Computed values

Calculations on RbNa2PO4 in No. 31 with DFT-r2SCAN yield a density of 3.15 g/cm³ and a cohesive energy of 4.56 eV/atom. With r2SCAN+U, we obtain for KTaSb2O6 in No. 205 a density of 5.48 g/cm³ and an energy above competing phases of 49 meV/atom. Calculations on LaAl2Si2 in No. 164 with DFT-PBEsol yield a density of 3.89 g/cm³, an energy above competing phases of 16 meV/atom and a states at Fermi level of 0.38 per eV per atom. With DFT-r2SCAN, we obtain for β-B2O3 in Cmc21 a density of 3.10 g/cm³, an energy above competing phases of 11 meV/atom and a cohesive energy of 6.71 eV/atom. When B2O3 (Cmc21) is measured, the density is 3.11 g/cm³ (B2O3-II). When B2O3 (phase not stated) is measured, the cohesive energy is 3145.7 kJ/mol (298 K, enthalpy of atomisation at 298.15 K). With rev-vdW-DF2, we obtain for TlBiO2 in Cm a density of 9.88 g/cm³ and an energy above competing phases of 89 meV/atom. With DFT-r2SCAN, we obtain for Ga4Ge3O12 in No. 12 a density of 5.89 g/cm³, an energy above competing phases of 11 meV/atom and a cohesive energy of 4.95 eV/atom. With DFT-r2SCAN, we obtain for ordered Mg0.25Zn0.75O in No. 215 a density of 5.01 g/cm³, an energy above competing phases of 37 meV/atom and a cohesive energy of 4.12 eV/atom. Calculations on CuNiSe2 in P-3m1 with DFT-r2SCAN yield a density of 7.08 g/cm³, an energy above competing phases of 78 meV/atom, a cohesive energy of 3.62 eV/atom and a states at Fermi level of 0.37 per eV per atom. Calculations on Lu3NbOs4 in No. 123 with r2SCAN+rVV10 yield a density of 16.35 g/cm³, an energy above competing phases of 81 meV/atom, a cohesive energy of 7.17 eV/atom and a states at Fermi level of 0.48 per eV per atom. With DFT-r2SCAN, we obtain for MgHf2N3 in No. 194 a density of 10.20 g/cm³, an energy above competing phases of 167 meV/atom, a cohesive energy of 6.41 eV/atom and a states at Fermi level of 0.25 per eV per atom. Calculations on CdIn2SnP4 in No. 111 with r2SCAN+rVV10 yield a density of 4.79 g/cm³, an energy above competing phases of 13 meV/atom and a cohesive energy of 3.28 eV/atom. Calculations on CaTi2O4 in Cmcm with DFT-r2SCAN yield a density of 4.44 g/cm³, an energy above competing phases of 32 meV/atom, a cohesive energy of 6.49 eV/atom and a states at Fermi level of 0.39 per eV per atom.